Within RPBE//rev-vdW-DF2, the decomposition of chemisorbed or physisorbed RuCl2(CO) to surface-bound RuCl(CO) and Cl on Al/Ru-terminated RuAl(110) (remark: this method puts whole depositions too far uphill) is found to have an energy of reaction with all species adsorbed separately of -0.28 eV.
Within RPBE//r2SCAN+rVV10, the etch step F2(g) → F (on 1 S) + F (on 1 Zn) (F2 breaking its F-F bond) on adsorbate-free zinc-blende ZnS(110) surface (1.22 nm² cell) (remark: not checked against measurements) is found to have an E(product) − E(separated reactants) of -2.83 eV.
The reaction W-O + H2S → W-SH + H-O of one molecule with one W-O bond in amorphous WO3 (at one 2.02 Å bond picked as typical, with the attacked W bonded to 5 O, and the leaving O to 2 W at an angle of 170° to the bond) was studied in rev-vdW-DF2 on r2SCAN+rVV10 geometries (remark: the same calculation in r2SCAN+rVV10 missed its lab check on reaction energies; a learned potential made the glass; other bonds change too; its cells are open ones, with large voids; the search is unsure in glasses with a metal; the attacked bond doesn't fully break), where its net reaction energy E_rxn (reference: molecule in vacuum and empty glass matrix, negative values favorable) equals -0.41 eV.
Within RPBE//rev-vdW-DF2, *CH₃C(O)O + *O → *CH₂C(O)O + *OH on Pt(111) (remark: not checked against measurements) is found to have an energy of reaction with all species adsorbed separately of 0.94 eV.
Within r2SCAN+rVV10//rev-vdW-DF2, F* + SiH₄* → HF* + SiH₃* on Si-terminated Mo₅Si₃(110) (remark: not checked against measurements) is found to have an energy of reaction with all species adsorbed separately of 0.91 eV.
The reaction AsH2C(CH3)3(g) → AsHC(CH3)3* + H* (dissociative adsorption) at the two atoms of one dimer (bare As and bare As) on clean GaAs(001)-c(4×4)β surface (the dimer is the middle one of its block, 1.28 nm² cell) was studied in HSE06-D3(BJ)//r2SCAN+rVV10 (remark: not checked against measurements; other bonds change too), where its energy of the product relative to the separated reactants equals 0.17 eV.
Within PBE0-D3(BJ) on r2SCAN+rVV10 geometries, the reaction Sn-O + NH3 → Sn-NH2 + H-O of one molecule with one Sn-O bond in glassy ZnSnO₃ (mean over 3 typical bonds) (remark: the same calculation in r2SCAN+rVV10 missed its lab check on reaction energies; a learned potential made the glass; the search is unsure in glasses with a metal; at some sites the attacked bond doesn't fully break; at some sites the energy may include a settling of the glass; at some sites it includes a lasting rearrangement of the glass) is found to have a net reaction energy E_rxn (reference: molecule in vacuum and empty glass matrix, negative values favorable) of 1.53 eV.
Within optB88-vdW//rev-vdW-DF2, IrO(CH₂CHCH₂)* → IrO* + CH₂CHCH₂* on Ir(100) (remark: this method puts whole depositions too far uphill) is found to have an energy of reaction with all species adsorbed separately of -1.00 eV.
HCHO* → CH₂* + O* on the Al-terminated NiAl(100) surface was studied in r2SCAN+rVV10//rev-vdW-DF2 (remark: not checked against measurements), where its energy of reaction with all species adsorbed separately equals -1.36 eV.
the reaction cyclo[CCH2CH2CHCCH2CHCH]* → cyclo[CCH2CHCHCCH2CHCH]* + H* on Rh(100) was studied in rev-vdW-DF2 (remark: not checked against measurements), where its energy of reaction with all species adsorbed separately equals -0.20 eV.
the reaction Co(tmeda)Cl2* + Al* → Co(tmeda)Cl* + AlCl* on Co(0001) (tmeda: tetramethylethylenediamine) was studied in RPBE//rev-vdW-DF2 (remark: this method puts whole depositions too far uphill; a bond is so stretched that an adsorbate may be little more than its pieces; a pose with a barely broken bond is lower), where its energy of reaction with all species adsorbed separately equals -0.95 eV.
Within rev-vdW-DF2//r2SCAN+rVV10, the reaction O-InMe2* + O3 → O-InMe(OOOMe)* (oxidant's insertion; following O-H* + InMe3 → O-InMe2* + CH4; the grafted In is bonded to one O and one OH of the surface) on hydroxylated (111) surface of bixbyite-type In₂O₃, bearing 3.4 bridging OH groups per square nanometre (1.78 nm² cell) (remark: not checked against measurements) is found to have an energy of the product relative to the separated reactants of -2.79 eV.